Calculated properties

When the reaction Rh(hfac)(CO)* → Rh(CO)* + hfac* on Rh(211) (hfac: hexafluoroacetylacetonate) is calculated with r2SCAN+rVV10//rev-vdW-DF2 (remark: this method puts whole depositions too far uphill; the slab's lower magnetic state isn't used), the reaction energy for separately adsorbed reactants and products is -0.24 eV. We ran r2SCAN+rVV10 on the reaction [C2H5O]* + HfCp(NMe2)3 → NMe2* + [C2H5O]Hf(C5H5)(NMe2)2 (HfCp(NMe2)3 = (cyclopentadienyl)tris(dimethylamido)hafnium) at a full inhibitor layer of ethanol (bound by EtOH → C2H5O* + ½ H2; 4.7 per nm²) on clean copper (111) surface (1.48 nm² supercell) (remark: not checked against measurements; the separated products may be too high) and found that its energy of the separated products relative to the separated reactants is 0.97 eV. We ran r2SCAN+rVV10 on the reaction O-H* + SiMe3(NMe2) → O-SiMe3* + HNMe2 (SiMe3(NMe2) = (dimethylamino)trimethylsilane) on (101) surface of α-cristobalite SiO₂ with 4.9 single Si-OH groups per nm² (1.63 nm² supercell) (remark: not checked against measurements) and found that its adsorbed-product state energy with respect to the isolated reactants is -1.23 eV, its energy of the separated products relative to the separated reactants is -0.92 eV and its gaseous product desorption energy is 0.31 eV. When the reaction Si-Si + NH3 → Si-NH2 + H-Si of one molecule with one Si-Si bond in hydrogenated amorphous silicon carbide (SiC:H) with 42% H (modelled as Si40C44H60) (lowest found in a search over such bonds) is calculated with r2SCAN on r2SCAN+rVV10 geometries (remark: the same calculation in r2SCAN+rVV10 missed its lab check on reaction energies; the glass is a bond-switching model), the E(product) − E(empty glass) − E(free molecule) is -0.14 eV.